Relaxed structures from a DFT study of an adlayer of Cp on Al-terminated Ni2Al3(10-11)

They can include metastable forms and reference structures, such as a clean host or a free molecule. Learned potentials proposed many of the starting structures, and made any amorphous part.

A slab (Al96C10H10Ni48), relaxed in rev-vdW-DF2 with the first 80 atoms held:
164
Lattice="14.4624 0 0 -5.5086 13.3723 0 0 0 27.5" pbc="T T F"
Al 3.022 0.398 6
Al 11.372 2.069 6
Al 5.26 3.741 6
Al -0.852 5.412 6
Al 7.498 7.084 6
Al 1.386 8.755 6
Al 9.737 10.427 6
Al 3.625 12.099 6
Al 5.679 1.039 6.108
Al 8.526 1.554 6.054
Al -0.432 2.711 6.108
Al 2.414 3.226 6.054
Al 7.918 4.382 6.108
Al 10.764 4.897 6.054
Al 1.806 6.054 6.108
Al 4.652 6.569 6.054
Al 10.156 7.725 6.108
Al -1.46 8.24 6.054
Al 4.044 9.397 6.108
Al 6.891 9.912 6.054
Al -2.068 11.068 6.108
Al 0.779 11.583 6.054
Al 6.283 12.74 6.108
Al -5.333 13.255 6.054
Ni 1.365 1.507 7.418
Ni 9.716 3.178 7.418
Ni 3.604 4.85 7.418
Ni -2.508 6.521 7.418
Ni 5.842 8.193 7.418
Ni -0.27 9.864 7.418
Ni 8.081 11.536 7.418
Ni 1.969 13.207 7.418
Ni 10.133 0.478 7.528
Ni 4.022 2.149 7.528
Ni 12.372 3.821 7.528
Ni 6.26 5.492 7.528
Ni 0.148 7.164 7.528
Ni 8.498 8.835 7.528
Ni 2.386 10.507 7.528
Ni -3.725 12.178 7.528
Al 5.819 0.945 8.839
Al -0.292 2.617 8.839
Al 8.058 4.288 8.839
Al 1.946 5.96 8.839
Al 10.296 7.631 8.839
Al 4.184 9.303 8.839
Al -1.928 10.974 8.839
Al 6.423 12.646 8.839
Al 2.973 0.43 8.892
Al 8.477 1.587 8.946
Al 11.324 2.102 8.892
Al 2.365 3.258 8.946
Al 5.212 3.773 8.892
Al 10.716 4.929 8.946
Al -0.9 5.445 8.892
Al 4.604 6.601 8.946
Al 7.45 7.116 8.892
Al -1.508 8.273 8.946
Al 1.338 8.788 8.892
Al 6.843 9.944 8.946
Al 9.689 10.459 8.892
Al 0.73 11.616 8.946
Al 3.577 12.131 8.892
Al -5.381 13.287 8.946
Ni 10.275 0.383 10.257
Ni 4.163 2.054 10.257
Ni 12.514 3.726 10.257
Ni 6.402 5.397 10.257
Ni 0.29 7.069 10.257
Ni 8.64 8.74 10.257
Ni 2.529 10.412 10.257
Ni -3.583 12.083 10.257
Ni 12.932 1.025 10.366
Ni 6.82 2.696 10.366
Ni 0.708 4.368 10.366
Ni 9.058 6.04 10.366
Ni 2.946 7.711 10.366
Ni -3.166 9.383 10.366
Ni 5.185 11.054 10.366
Ni -0.927 12.726 10.366
Al 8.596 1.497 11.642
Al 10.844 4.854 11.642
Al 4.723 6.522 11.646
Al -1.389 8.183 11.642
Al 0.859 11.54 11.642
Al -5.263 13.208 11.646
Al 5.769 0.979 11.737
Al 2.512 3.16 11.713
Al 8.034 4.304 11.684
Al 10.246 7.665 11.737
Al 6.989 9.846 11.713
Al -1.951 10.99 11.685
Al 2.921 0.444 11.755
Al 11.271 2.137 11.754
Al -0.349 2.643 11.773
Al 5.179 3.817 11.755
Al -0.949 5.477 11.754
Al 1.9 6.002 11.773
Al 7.397 7.13 11.755
Al 1.285 8.823 11.754
Al 4.128 9.329 11.773
Al 9.656 10.503 11.755
Al 3.528 12.164 11.754
Al 6.377 12.688 11.773
Ni 1.311 1.571 13.246
Ni 6.996 2.581 13.19
Ni 9.599 3.257 13.222
Ni 0.845 4.276 13.153
Ni 3.523 4.876 13.247
Ni 9.232 5.92 13.19
Ni 5.787 8.257 13.247
Ni -2.989 9.267 13.19
Ni -0.387 9.943 13.222
Ni 5.322 10.962 13.153
Ni 8 11.562 13.246
Ni -0.753 12.606 13.19
Ni 13.125 0.896 13.26
Ni -2.591 6.577 13.256
Ni 3.139 7.582 13.261
Ni 1.886 13.263 13.256
Al 3.098 0.514 14.434
Al 8.815 1.381 14.403
Al 11.383 2.062 14.426
Al 5.182 3.626 14.434
Al 7.757 4.49 14.408
Al 11.034 4.696 14.403
Al 5.001 6.335 14.372
Al 7.575 7.2 14.434
Al -1.17 8.066 14.402
Al 1.397 8.749 14.426
Al 9.659 10.312 14.434
Al -2.228 11.176 14.408
Al 1.049 11.382 14.403
Al -4.984 13.021 14.371
Al 5.694 1.03 14.521
Al -0.838 5.402 14.483
Al 10.171 7.716 14.521
Al 3.639 12.089 14.483
Al -0.364 2.658 14.654
Al 2.478 3.183 14.716
Al 1.879 6.011 14.654
Al 4.112 9.345 14.654
Al 6.955 9.869 14.716
Al 6.357 12.697 14.654
C 1.684 3.715 16.519
C 6.161 10.4 16.519
C 0.211 3.205 16.574
C 1.588 5.271 16.573
C 4.685 9.896 16.573
C 6.07 11.957 16.574
C -0.587 4.404 16.922
C 0.173 5.546 16.919
C 3.891 11.098 16.92
C 4.658 12.237 16.922
H 0.044 2.349 17.248
H -1.645 4.369 17.192
H 2.311 5.755 17.249
H -0.203 6.536 17.189
H 4.514 9.042 17.249
H 2.833 11.069 17.189
H 6.797 12.437 17.249
H 4.286 13.228 17.192
H 2.269 3.326 17.37
H 6.743 10.008 17.37

A slab (Al96C10H10Ni48), relaxed in rev-vdW-DF2 with the first 80 atoms held:
164
Lattice="14.4624 0 0 -5.5086 13.3723 0 0 0 27.5" pbc="T T F"
Al 3.022 0.398 6
Al 11.372 2.069 6
Al 5.26 3.741 6
Al -0.852 5.412 6
Al 7.498 7.084 6
Al 1.386 8.755 6
Al 9.737 10.427 6
Al 3.625 12.099 6
Al 5.679 1.039 6.108
Al 8.526 1.554 6.054
Al -0.432 2.711 6.108
Al 2.414 3.226 6.054
Al 7.918 4.382 6.108
Al 10.764 4.897 6.054
Al 1.806 6.054 6.108
Al 4.652 6.569 6.054
Al 10.156 7.725 6.108
Al -1.46 8.24 6.054
Al 4.044 9.397 6.108
Al 6.891 9.912 6.054
Al -2.068 11.068 6.108
Al 0.779 11.583 6.054
Al 6.283 12.74 6.108
Al -5.333 13.255 6.054
Ni 1.365 1.507 7.418
Ni 9.716 3.178 7.418
Ni 3.604 4.85 7.418
Ni -2.508 6.521 7.418
Ni 5.842 8.193 7.418
Ni -0.27 9.864 7.418
Ni 8.081 11.536 7.418
Ni 1.969 13.207 7.418
Ni 10.133 0.478 7.528
Ni 4.022 2.149 7.528
Ni 12.372 3.821 7.528
Ni 6.26 5.492 7.528
Ni 0.148 7.164 7.528
Ni 8.498 8.835 7.528
Ni 2.386 10.507 7.528
Ni -3.725 12.178 7.528
Al 5.819 0.945 8.839
Al -0.292 2.617 8.839
Al 8.058 4.288 8.839
Al 1.946 5.96 8.839
Al 10.296 7.631 8.839
Al 4.184 9.303 8.839
Al -1.928 10.974 8.839
Al 6.423 12.646 8.839
Al 2.973 0.43 8.892
Al 8.477 1.587 8.946
Al 11.324 2.102 8.892
Al 2.365 3.258 8.946
Al 5.212 3.773 8.892
Al 10.716 4.929 8.946
Al -0.9 5.445 8.892
Al 4.604 6.601 8.946
Al 7.45 7.116 8.892
Al -1.508 8.273 8.946
Al 1.338 8.788 8.892
Al 6.843 9.944 8.946
Al 9.689 10.459 8.892
Al 0.73 11.616 8.946
Al 3.577 12.131 8.892
Al -5.381 13.287 8.946
Ni 10.275 0.383 10.257
Ni 4.163 2.054 10.257
Ni 12.514 3.726 10.257
Ni 6.402 5.397 10.257
Ni 0.29 7.069 10.257
Ni 8.64 8.74 10.257
Ni 2.529 10.412 10.257
Ni -3.583 12.083 10.257
Ni 12.932 1.025 10.366
Ni 6.82 2.696 10.366
Ni 0.708 4.368 10.366
Ni 9.058 6.04 10.366
Ni 2.946 7.711 10.366
Ni -3.166 9.383 10.366
Ni 5.185 11.054 10.366
Ni -0.927 12.726 10.366
Al 8.605 1.522 11.65
Al 2.488 3.163 11.645
Al 4.731 6.537 11.649
Al -1.398 8.169 11.635
Al -5.264 13.202 11.635
Al 5.788 0.975 11.729
Al 11.281 2.134 11.746
Al -0.338 2.634 11.746
Al 10.866 4.838 11.698
Al 1.926 5.98 11.711
Al 7.387 7.143 11.736
Al 6.983 9.85 11.708
Al 9.658 10.514 11.737
Al -1.952 10.98 11.707
Al 0.854 11.529 11.657
Al 2.935 0.444 11.785
Al 5.159 3.802 11.767
Al 8.006 4.327 11.755
Al -0.925 5.472 11.761
Al 10.239 7.674 11.772
Al 1.278 8.802 11.769
Al 4.12 9.341 11.769
Al 3.519 12.177 11.751
Al 6.37 12.685 11.757
Ni 9.217 5.951 13.141
Ni 5.313 10.972 13.147
Ni 13.126 0.879 13.226
Ni 7.005 2.603 13.233
Ni 9.651 3.259 13.214
Ni 0.885 4.236 13.193
Ni -2.576 6.529 13.231
Ni 3.126 7.599 13.245
Ni 5.776 8.278 13.227
Ni -2.977 9.23 13.221
Ni 7.985 11.568 13.214
Ni -0.768 12.607 13.208
Ni 1.294 1.542 13.289
Ni 3.506 4.926 13.258
Ni -0.377 9.925 13.258
Ni 1.874 13.282 13.261
Al 8.834 1.394 14.397
Al 11.399 2.091 14.408
Al 2.698 3.06 14.417
Al -0.919 5.29 14.443
Al 1.665 6.134 14.444
Al 5.002 6.402 14.386
Al 7.606 7.25 14.419
Al -1.125 7.986 14.37
Al 9.591 10.194 14.368
Al -2.247 11.12 14.433
Al 1.024 11.426 14.429
Al -5.003 12.95 14.37
Al 3.056 0.401 14.503
Al 5.634 1.097 14.489
Al -0.461 2.694 14.522
Al 5.302 3.787 14.458
Al 1.442 8.825 14.456
Al 3.626 12.1 14.479
Al 7.977 4.416 14.62
Al 6.337 12.704 14.631
Al 10.852 4.798 14.697
Al 10.301 7.613 14.683
Al 4.137 9.358 14.657
Al 6.95 9.88 14.703
C 10.068 5.323 16.516
C 6.164 10.424 16.51
C 8.577 4.877 16.556
C 10.032 6.875 16.601
C 4.691 9.916 16.578
C 6.071 11.98 16.562
C 7.826 6.096 16.928
C 8.63 7.207 16.946
C 3.895 11.119 16.92
C 4.66 12.259 16.915
H 8.369 4.004 17.195
H 6.763 6.101 17.179
H 8.293 8.209 17.22
H 2.839 11.088 17.195
H 6.801 12.468 17.228
H 4.288 13.25 17.182
H 10.784 7.324 17.268
H 4.525 9.066 17.26
H 10.64 4.885 17.352
H 6.751 10.04 17.363

A slab (Al96C10H10Ni48), relaxed in rev-vdW-DF2 with the first 80 atoms held:
164
Lattice="14.4624 0 0 -5.5086 13.3723 0 0 0 27.5" pbc="T T F"
Al 3.022 0.398 6
Al 11.372 2.069 6
Al 5.26 3.741 6
Al -0.852 5.412 6
Al 7.498 7.084 6
Al 1.386 8.755 6
Al 9.737 10.427 6
Al 3.625 12.099 6
Al 5.679 1.039 6.108
Al 8.526 1.554 6.054
Al -0.432 2.711 6.108
Al 2.414 3.226 6.054
Al 7.918 4.382 6.108
Al 10.764 4.897 6.054
Al 1.806 6.054 6.108
Al 4.652 6.569 6.054
Al 10.156 7.725 6.108
Al -1.46 8.24 6.054
Al 4.044 9.397 6.108
Al 6.891 9.912 6.054
Al -2.068 11.068 6.108
Al 0.779 11.583 6.054
Al 6.283 12.74 6.108
Al -5.333 13.255 6.054
Ni 1.365 1.507 7.418
Ni 9.716 3.178 7.418
Ni 3.604 4.85 7.418
Ni -2.508 6.521 7.418
Ni 5.842 8.193 7.418
Ni -0.27 9.864 7.418
Ni 8.081 11.536 7.418
Ni 1.969 13.207 7.418
Ni 10.133 0.478 7.528
Ni 4.022 2.149 7.528
Ni 12.372 3.821 7.528
Ni 6.26 5.492 7.528
Ni 0.148 7.164 7.528
Ni 8.498 8.835 7.528
Ni 2.386 10.507 7.528
Ni -3.725 12.178 7.528
Al 5.819 0.945 8.839
Al -0.292 2.617 8.839
Al 8.058 4.288 8.839
Al 1.946 5.96 8.839
Al 10.296 7.631 8.839
Al 4.184 9.303 8.839
Al -1.928 10.974 8.839
Al 6.423 12.646 8.839
Al 2.973 0.43 8.892
Al 8.477 1.587 8.946
Al 11.324 2.102 8.892
Al 2.365 3.258 8.946
Al 5.212 3.773 8.892
Al 10.716 4.929 8.946
Al -0.9 5.445 8.892
Al 4.604 6.601 8.946
Al 7.45 7.116 8.892
Al -1.508 8.273 8.946
Al 1.338 8.788 8.892
Al 6.843 9.944 8.946
Al 9.689 10.459 8.892
Al 0.73 11.616 8.946
Al 3.577 12.131 8.892
Al -5.381 13.287 8.946
Ni 10.275 0.383 10.257
Ni 4.163 2.054 10.257
Ni 12.514 3.726 10.257
Ni 6.402 5.397 10.257
Ni 0.29 7.069 10.257
Ni 8.64 8.74 10.257
Ni 2.529 10.412 10.257
Ni -3.583 12.083 10.257
Ni 12.932 1.025 10.366
Ni 6.82 2.696 10.366
Ni 0.708 4.368 10.366
Ni 9.058 6.04 10.366
Ni 2.946 7.711 10.366
Ni -3.166 9.383 10.366
Ni 5.185 11.054 10.366
Ni -0.927 12.726 10.366
Al 10.851 4.852 11.645
Al 4.742 6.535 11.635
Al -1.385 8.194 11.635
Al -5.266 13.199 11.649
Al 5.787 0.973 11.726
Al 8.596 1.498 11.651
Al -0.329 2.632 11.732
Al 2.489 3.167 11.655
Al 8.034 4.301 11.708
Al 1.933 5.98 11.706
Al 10.263 7.665 11.743
Al 1.276 8.793 11.734
Al 6.98 9.838 11.695
Al 9.64 10.486 11.745
Al 0.869 11.516 11.7
Al 3.527 12.178 11.736
Al 2.926 0.457 11.804
Al 11.282 2.141 11.769
Al 5.175 3.817 11.771
Al -0.929 5.475 11.783
Al 7.415 7.128 11.761
Al 4.122 9.338 11.772
Al -1.988 11.012 11.766
Al 6.367 12.679 11.751
Ni 5.324 10.943 13.14
Ni -0.789 12.637 13.147
Ni 13.085 0.891 13.229
Ni 7 2.579 13.231
Ni 0.875 4.269 13.196
Ni 9.247 5.928 13.195
Ni 3.161 7.591 13.221
Ni 5.808 8.252 13.231
Ni -2.959 9.254 13.221
Ni -0.338 9.931 13.209
Ni 7.973 11.562 13.204
Ni 1.865 13.242 13.244
Ni 1.266 1.558 13.278
Ni 9.61 3.241 13.258
Ni 3.51 4.923 13.26
Ni -2.571 6.572 13.288
Al 8.815 1.302 14.393
Al 2.642 3.064 14.426
Al 7.79 4.484 14.442
Al 11.024 4.7 14.419
Al 1.695 6.187 14.436
Al 5.011 6.359 14.374
Al 7.584 7.192 14.443
Al -1.063 8.051 14.376
Al 1.54 8.959 14.363
Al 9.734 10.412 14.409
Al 3.518 11.939 14.421
Al -5.091 13.03 14.398
Al 5.687 1.003 14.543
Al 11.35 2.017 14.46
Al -0.493 2.726 14.495
Al 5.217 3.664 14.46
Al -0.841 5.378 14.499
Al 10.156 7.767 14.519
Al 3.01 0.377 14.585
Al 6.275 12.672 14.618
Al 4.2 9.309 14.682
Al 7.019 9.867 14.691
Al -2.009 11.005 14.651
Al 0.833 11.525 14.658
C 6.239 10.392 16.51
C -1.499 11.737 16.499
C -1.968 13.224 16.542
C 4.788 9.839 16.6
C 0.055 11.813 16.568
C 6.09 11.94 16.555
C 4.749 0.631 16.885
C 4.681 12.174 16.939
C 0.367 13.208 16.91
C 3.955 11.012 16.956
H 2.673 0.055 17.188
H 6.873 0.192 17.184
H 4.735 1.684 17.173
H 2.903 10.944 17.239
H 0.533 11.062 17.216
H 6.826 12.461 17.188
H 4.281 13.157 17.197
H 4.66 8.971 17.266
H 6.862 10.025 17.344
H -1.916 11.159 17.341

A slab (Al96C15H15Ni48), relaxed in rev-vdW-DF2 with the first 80 atoms held:
174
Lattice="14.4624 0 0 -5.5086 13.3723 0 0 0 27.5" pbc="T T F"
Al 3.022 0.398 6
Al 11.372 2.069 6
Al 5.26 3.741 6
Al -0.852 5.412 6
Al 7.498 7.084 6
Al 1.386 8.755 6
Al 9.737 10.427 6
Al 3.625 12.099 6
Al 5.679 1.039 6.108
Al 8.526 1.554 6.054
Al -0.432 2.711 6.108
Al 2.414 3.226 6.054
Al 7.918 4.382 6.108
Al 10.764 4.897 6.054
Al 1.806 6.054 6.108
Al 4.652 6.569 6.054
Al 10.156 7.725 6.108
Al -1.46 8.24 6.054
Al 4.044 9.397 6.108
Al 6.891 9.912 6.054
Al -2.068 11.068 6.108
Al 0.779 11.583 6.054
Al 6.283 12.74 6.108
Al -5.333 13.255 6.054
Ni 1.365 1.507 7.418
Ni 9.716 3.178 7.418
Ni 3.604 4.85 7.418
Ni -2.508 6.521 7.418
Ni 5.842 8.193 7.418
Ni -0.27 9.864 7.418
Ni 8.081 11.536 7.418
Ni 1.969 13.207 7.418
Ni 10.133 0.478 7.528
Ni 4.022 2.149 7.528
Ni 12.372 3.821 7.528
Ni 6.26 5.492 7.528
Ni 0.148 7.164 7.528
Ni 8.498 8.835 7.528
Ni 2.386 10.507 7.528
Ni -3.725 12.178 7.528
Al 5.819 0.945 8.839
Al -0.292 2.617 8.839
Al 8.058 4.288 8.839
Al 1.946 5.96 8.839
Al 10.296 7.631 8.839
Al 4.184 9.303 8.839
Al -1.928 10.974 8.839
Al 6.423 12.646 8.839
Al 2.973 0.43 8.892
Al 8.477 1.587 8.946
Al 11.324 2.102 8.892
Al 2.365 3.258 8.946
Al 5.212 3.773 8.892
Al 10.716 4.929 8.946
Al -0.9 5.445 8.892
Al 4.604 6.601 8.946
Al 7.45 7.116 8.892
Al -1.508 8.273 8.946
Al 1.338 8.788 8.892
Al 6.843 9.944 8.946
Al 9.689 10.459 8.892
Al 0.73 11.616 8.946
Al 3.577 12.131 8.892
Al -5.381 13.287 8.946
Ni 10.275 0.383 10.257
Ni 4.163 2.054 10.257
Ni 12.514 3.726 10.257
Ni 6.402 5.397 10.257
Ni 0.29 7.069 10.257
Ni 8.64 8.74 10.257
Ni 2.529 10.412 10.257
Ni -3.583 12.083 10.257
Ni 12.932 1.025 10.366
Ni 6.82 2.696 10.366
Ni 0.708 4.368 10.366
Ni 9.058 6.04 10.366
Ni 2.946 7.711 10.366
Ni -3.166 9.383 10.366
Ni 5.185 11.054 10.366
Ni -0.927 12.726 10.366
Al 8.59 1.512 11.648
Al 2.484 3.169 11.65
Al 4.735 6.543 11.64
Al -1.396 8.186 11.635
Al -5.27 13.206 11.64
Al 11.272 2.131 11.748
Al -0.346 2.642 11.743
Al 10.867 4.838 11.707
Al 1.928 5.98 11.693
Al 7.392 7.139 11.736
Al 1.268 8.793 11.74
Al 6.979 9.843 11.702
Al 9.641 10.509 11.728
Al 0.871 11.519 11.714
Al 3.524 12.188 11.734
Al 6.362 12.684 11.745
Al 2.914 0.463 11.753
Al 5.766 0.995 11.772
Al 5.158 3.817 11.756
Al 8.002 4.319 11.762
Al -0.925 5.483 11.763
Al 10.247 7.682 11.779
Al 4.112 9.344 11.774
Al -1.987 11 11.762
Ni 9.212 5.954 13.137
Ni 5.317 10.955 13.135
Ni -0.804 12.639 13.142
Ni 13.101 0.883 13.218
Ni 9.643 3.252 13.221
Ni 0.881 4.255 13.195
Ni 3.491 4.937 13.232
Ni -2.574 6.542 13.237
Ni 3.14 7.593 13.224
Ni 5.788 8.268 13.218
Ni -2.958 9.242 13.242
Ni -0.344 9.933 13.218
Ni 7.967 11.58 13.19
Ni 1.867 13.246 13.231
Ni 1.271 1.557 13.262
Ni 7.005 2.583 13.258
Al -1.059 8 14.346
Al 8.853 1.321 14.364
Al 11.392 2.103 14.414
Al 2.688 3.058 14.407
Al 5.259 3.732 14.431
Al -0.927 5.298 14.446
Al 1.63 6.199 14.406
Al 5.009 6.372 14.364
Al 7.6 7.237 14.423
Al 1.526 8.971 14.374
Al 9.655 10.29 14.361
Al 3.512 11.957 14.42
Al -5.042 12.983 14.371
Al 3.028 0.392 14.482
Al -0.458 2.694 14.517
Al 7.957 4.401 14.618
Al -2.041 11.021 14.624
Al 6.261 12.707 14.601
Al 5.752 0.993 14.652
Al 10.838 4.814 14.697
Al 10.295 7.651 14.675
Al 4.191 9.313 14.679
Al 6.994 9.887 14.686
Al 0.822 11.544 14.7
C 10.049 5.341 16.512
C 6.21 10.427 16.504
C 6.059 11.975 16.542
C 0.012 12.069 16.501
C 5.427 0.252 16.57
C 8.562 4.888 16.553
C 10.007 6.891 16.591
C 4.762 9.87 16.597
C -1.461 11.559 16.553
C 4.011 0.526 16.912
C 7.805 6.103 16.92
C 8.604 7.218 16.934
C 3.924 11.043 16.936
C 4.648 12.208 16.915
C -2.257 12.754 16.91
H 3.634 1.513 17.186
H 8.359 4.013 17.191
H 6.742 6.103 17.17
H 8.261 8.219 17.204
H -1.629 10.696 17.218
H 2.869 10.978 17.212
H 6.79 12.499 17.178
H -3.316 12.719 17.176
H 4.241 13.191 17.162
H 6.147 0.728 17.256
H 10.623 4.908 17.349
H 10.757 7.346 17.258
H 4.633 9.009 17.272
H 6.83 10.071 17.346
H 0.59 11.675 17.356

A slab (Al96C15H15Ni48), relaxed in rev-vdW-DF2 with the first 80 atoms held:
174
Lattice="14.4624 0 0 -5.5086 13.3723 0 0 0 27.5" pbc="T T F"
Al 3.022 0.398 6
Al 11.372 2.069 6
Al 5.26 3.741 6
Al -0.852 5.412 6
Al 7.498 7.084 6
Al 1.386 8.755 6
Al 9.737 10.427 6
Al 3.625 12.099 6
Al 5.679 1.039 6.108
Al 8.526 1.554 6.054
Al -0.432 2.711 6.108
Al 2.414 3.226 6.054
Al 7.918 4.382 6.108
Al 10.764 4.897 6.054
Al 1.806 6.054 6.108
Al 4.652 6.569 6.054
Al 10.156 7.725 6.108
Al -1.46 8.24 6.054
Al 4.044 9.397 6.108
Al 6.891 9.912 6.054
Al -2.068 11.068 6.108
Al 0.779 11.583 6.054
Al 6.283 12.74 6.108
Al -5.333 13.255 6.054
Ni 1.365 1.507 7.418
Ni 9.716 3.178 7.418
Ni 3.604 4.85 7.418
Ni -2.508 6.521 7.418
Ni 5.842 8.193 7.418
Ni -0.27 9.864 7.418
Ni 8.081 11.536 7.418
Ni 1.969 13.207 7.418
Ni 10.133 0.478 7.528
Ni 4.022 2.149 7.528
Ni 12.372 3.821 7.528
Ni 6.26 5.492 7.528
Ni 0.148 7.164 7.528
Ni 8.498 8.835 7.528
Ni 2.386 10.507 7.528
Ni -3.725 12.178 7.528
Al 5.819 0.945 8.839
Al -0.292 2.617 8.839
Al 8.058 4.288 8.839
Al 1.946 5.96 8.839
Al 10.296 7.631 8.839
Al 4.184 9.303 8.839
Al -1.928 10.974 8.839
Al 6.423 12.646 8.839
Al 2.973 0.43 8.892
Al 8.477 1.587 8.946
Al 11.324 2.102 8.892
Al 2.365 3.258 8.946
Al 5.212 3.773 8.892
Al 10.716 4.929 8.946
Al -0.9 5.445 8.892
Al 4.604 6.601 8.946
Al 7.45 7.116 8.892
Al -1.508 8.273 8.946
Al 1.338 8.788 8.892
Al 6.843 9.944 8.946
Al 9.689 10.459 8.892
Al 0.73 11.616 8.946
Al 3.577 12.131 8.892
Al -5.381 13.287 8.946
Ni 10.275 0.383 10.257
Ni 4.163 2.054 10.257
Ni 12.514 3.726 10.257
Ni 6.402 5.397 10.257
Ni 0.29 7.069 10.257
Ni 8.64 8.74 10.257
Ni 2.529 10.412 10.257
Ni -3.583 12.083 10.257
Ni 12.932 1.025 10.366
Ni 6.82 2.696 10.366
Ni 0.708 4.368 10.366
Ni 9.058 6.04 10.366
Ni 2.946 7.711 10.366
Ni -3.166 9.383 10.366
Ni 5.185 11.054 10.366
Ni -0.927 12.726 10.366
Al 8.597 1.515 11.647
Al 2.478 3.158 11.649
Al 4.735 6.546 11.64
Al -1.395 8.181 11.632
Al -5.261 13.215 11.639
Al 11.274 2.132 11.748
Al -0.345 2.64 11.745
Al 5.153 3.819 11.748
Al 10.866 4.838 11.704
Al 1.926 5.983 11.692
Al 7.391 7.14 11.735
Al 1.275 8.794 11.747
Al 6.976 9.841 11.699
Al 9.638 10.513 11.72
Al 0.865 11.521 11.678
Al 3.523 12.184 11.734
Al 6.361 12.685 11.743
Al 2.933 0.449 11.817
Al 5.771 0.992 11.762
Al 8.002 4.322 11.761
Al -0.926 5.481 11.761
Al 10.246 7.681 11.777
Al 4.113 9.344 11.773
Al -1.983 10.997 11.755
Ni 9.21 5.954 13.137
Ni 5.316 10.956 13.139
Ni -0.785 12.626 13.138
Ni 13.096 0.884 13.211
Ni 9.647 3.258 13.218
Ni 0.878 4.258 13.187
Ni 3.489 4.944 13.223
Ni -2.579 6.536 13.233
Ni 3.139 7.597 13.229
Ni 5.787 8.268 13.217
Ni -2.955 9.238 13.236
Ni -0.345 9.924 13.222
Ni 7.962 11.578 13.181
Ni 1.876 13.257 13.233
Ni 1.272 1.556 13.275
Ni 7.008 2.584 13.25
Al -1.077 7.99 14.35
Al 8.852 1.344 14.374
Al 11.397 2.109 14.412
Al 2.681 3.072 14.406
Al 5.253 3.736 14.419
Al -0.932 5.289 14.44
Al 1.636 6.182 14.413
Al 5.004 6.375 14.365
Al 7.595 7.229 14.422
Al 1.511 8.931 14.395
Al 9.659 10.302 14.352
Al 3.544 11.991 14.429
Al -5.059 12.986 14.37
Al -0.448 2.686 14.524
Al 3.012 0.4 14.606
Al 5.724 1.01 14.608
Al 7.955 4.396 14.617
Al -2.061 11.038 14.593
Al 0.875 11.517 14.566
Al 6.278 12.706 14.608
Al 10.834 4.818 14.697
Al 10.29 7.657 14.67
Al 4.19 9.321 14.677
Al 7.003 9.881 14.678
C 5.189 0.428 16.539
C 10.045 5.346 16.51
C 6.23 10.418 16.497
C -1.691 11.73 16.524
C 6.069 11.967 16.543
C -1.792 13.289 16.463
C 8.557 4.891 16.551
C 10.002 6.898 16.586
C 4.786 9.852 16.598
C -0.273 11.453 16.834
C 0.485 12.605 16.846
C 7.799 6.108 16.914
C 8.597 7.224 16.927
C 4.658 12.186 16.934
C 3.95 11.012 16.967
H 0.109 10.465 17.104
H 1.541 12.645 17.122
H 5.364 1.273 17.221
H 8.355 4.021 17.196
H 6.736 6.108 17.165
H 8.253 8.225 17.195
H -2.397 11.242 17.214
H 6.797 12.488 17.186
H 4.249 13.166 17.195
H 3.104 0.316 17.289
H 10.617 4.917 17.35
H 10.749 7.352 17.255
H 4.67 8.977 17.259
H 6.855 10.066 17.337
H 2.902 10.924 17.261
